First-principles data

Formula & Symmetry & System & Functional & Calculated electronic band gap [eV] \\
\hline
tetragonal MgTaCo$_{2}$ & P4/mmm & (001) plane strained biaxially by +0.8% & HISS & 0.00 \\